Calculated properties

Formula & Symmetry & Functional & E_form [eV atom⁻¹] & experiment \\
\hline
Hf3Ge2 & P4/mbm, tetragonal & r²SCAN & -0.76 & - \\
AlY3Si5 & P-62m, hexagonal & GGA-PBEsol & -0.63 & - \\
GaRa3N3 & P63/m, hexagonal & r²SCAN & -0.52 & - \\
Si2S & P63/mmc & HSE06+D3 & 0.07 & - \\
Mg3SrGeN4 & P42/m, tetragonal & r²SCAN & -0.89 & - \\
Ni2Cr2Ge2O9 & P-3c1 & r2SCAN+U & -1.85 & - \\
Be4HgI10 & C2/m, monoclinic & r²SCAN & -0.59 & - \\
CoYBa2O5 & P21/c, monoclinic & r2SCAN+U & -2.79 & - \\
V2Ta6LaSr7O24 & R32, rhombohedral & r²SCAN & -3.18 & - \\
MgAuSb & I-4c2 & r2SCAN+rVV10 & -0.34 & - \\
SrZrB2O6 & R-3, rhombohedral & r²SCAN & -3.17 & - \\
BiTa8Hf4Sb2As & Pmm2, orthorhombic & GGA-PBEsol & -0.28 & - \\
Zn2PtO4 & Imma & r²SCAN & -1.22 & - \\
Po2Te & P-3m1, trigonal & rev-vdW-DF2 & -0.01 & - \\
Ta3N & Immm, orthorhombic & rev-vdW-DF2 & -0.66 & - \\
CuAl4 & I4/mmm & GGA-PBEsol & -0.07 & - \\
α-WSnO4 & - & r²SCAN & -2.02 & WSnO4 (phase not stated): formation enthalpy -1163 kJ/mol, or -2.009 eV/atom (298 K) \\
Ga5As3S3 & Pmm2, orthorhombic & r2SCANh & -0.62 & - \\
Cs8O & I4/m, tetragonal & r²SCAN & -0.32 & - \\
ScY2N3 & P-3m1, trigonal & r²SCAN & -1.98 & - \\
Y3Se2S & Immm, orthorhombic & r²SCAN & -2.09 & - \\
K3CsO & Pnma, orthorhombic & r²SCAN & -0.67 & - \\
Ta2Ti2SrBa2KO12 & P63/mmc, hexagonal & r²SCAN & -3.24 & - \\
BeNiYB & P212121, orthorhombic & r²SCAN & -0.34 & - \\
Ni6Dy3CaP6O2 & P4mm, tetragonal & LDA & -1.56 & - \\
perovskite RhBiO3 & - & r²SCAN & -1.08 & - \\
ScCaAsF2 & P3m1, trigonal & r²SCAN & -2.97 & - \\
Hf3C2N & C2/m, monoclinic & r²SCAN & -1.43 & - \\
Cs2Mg2W3O12 & P213 & r2SCAN+U & -2.49 & - \\
Ir2HfMg & Fm-3m, cubic & r²SCAN & -0.91 & - \\
Ni4LiO8 & C2/m, monoclinic & r2SCAN+U & -0.97 & - \\
Lu7Mn9Te32 & P4mm & r2SCAN+rVV10 & -0.73 & - \\